DFT-PBEsol gives SrH4O2BrCl (Cm) (remark: doubtful: the cell and its end members may not have kept one structure) an energy relative to the composition-weighted average of SrH4O2Br2 and SrH4O2Cl2 in their C2/m forms of 0.909 meV per atom.